First-principles data

| compound | case | functional | remark | result |
|---|---|---|---|---|
| wurtzite AlN doped with Sc (33.3% of all cation sites), with the dopants filling adjacent c-planes in sequence | relaxed lattice, Al₃₂Sc₁₆N₄₈ simulation cell | HSE06 | - | lattice constant a 3.234 Å; c lattice parameter 5.132 Å |
| wurtzite GaN alloyed with Lu at 8.33% of the cation sites | (0001) film, in-plane biaxial strain +3%, a single quasi-random Ga₄₄Lu₄N₄₈ configuration | r²SCAN+rVV10 | not checked against measurements | lattice constant a 3.318 Å; c lattice parameter 5.105 Å |
| polar orthorhombic (Pca21) ZrO2 with La on 12.5% of the cation sites, Ce on 6.25% of the cation sites and compensating vacancies on 3.12% of the O sites | stress-free, one quasi-random Zr26La4Ce2O62 cell | r2SCAN | not checked against measurements; the polar phase is strongly distorted | lattice constant a 5.313 Å; unit-cell parameter b 5.197 Å; c lattice parameter 5.201 Å |
| a (001) superlattice of rutile TiO2 and SiO2 | 1 and 3 cation planes in turn, stress-free, space group Cmmm, the ideal rutile cell's axes a ≤ b | LDA | not checked against measurements | a 4.263 Å; b lattice parameter 4.263 Å; unit cell parameter c 2.743 Å; volume per formula unit 24.92 Å³; largest deviation of α, β or γ from 90° 0.9 deg |